First-principles data

a-InGaZnO4, Zn atom (bonded to 4 O; 3.94 Å from the defect) at an O vacancy holding one H (charge +1; as H on metal; the missing O was bonded to 1 In and 3 Zn; nearest metals Zn at 1.8 Å, Zn at 2.0 Å, In at 2.2 Å, Zn at 2.6 Å and Ga at 3.3 Å) by DFT-r2SCAN (remark: such values missed their lab check; a learned potential made the glass) => zinc-67 quadrupolar coupling C_Q 25.0 MHz, ηQ 0.85